Simulation summary

Q: What does DFT-LDA give for nickel replacing aluminum (NiAl) (site 4 of 5) in rhombohedral In3Al5P8 (space group R3m, no. 160) (on 1 of 20 sublattice sites) (remark: doubtful: it includes the strain energy of another functional's geometry)?
A: The substitution energy E_sub is 2.62 eV.

Task: estimate the r²SCAN result for Cu8Sn (space group I4/mmm).
Answer: cell length a 7.799 Å, unit-cell edge length c 3.725 Å, ρ_calc 9.193 g/cm^3, average nearest-neighbor distance 2.509 Å and min. internuclear distance 2.478 Å